DFT results

According to DFT-HSE06, Cu₂ZnGeSeS₃ (Cm) has an average electron effective mass of 0.18 m_0.
According to r²SCAN+rVV10, ReSTe (P-6m2) has a bulk modulus B of 46 GPa.
According to optB88-vdW, VW₂ (P-3m1) has a calculated electronic band gap of 0.00 eV.
At the LDA (VWN) level, ordered SnS₀.₅Se₀.₅Te (P3m1) (-1% biaxial strain parallel to (0001)) shows a density of states N(E) averaged over approximately EF ± 0.2 eV of 0.339 states/eV per atom.